Within HSE06 on HSE06+D3(BJ) geometries, an S atom (bonded to 1 O at 1.53 Å and 3 Mo at 2.37 to 2.39 Å; 1.5 Å from the defect's centre; 1.3 Å into the monolayer MoS2 from the interface) at an O dangling bond (backed by one Al) (charge +1; 0.2 Å into the amorphous Al2O3 from the interface) in a stack of a-Al₂O₃/1L-MoS₂ heterostructure (remark: one small model of the interface; atoms move off their sites) is found to have an intrinsic-atomic-orbital (IAO) charge of S (ground state) of 0.62 e.
An added S atom (bonded to 2 Si at 2.12 Å with an angle of 114°; 1.9 Å into the Si from the interface) at a regular Si-Si bond with added S (charge 0; 1.5 Å into the Si from the interface) in a stack of (001)Si/SiO₂ structure (model no. 3) was studied in HSE06 hybrid DFT (remark: one small model of the interface), where its intrinsic-atomic-orbital (IAO) charge of S (ground state) equals -0.45 e.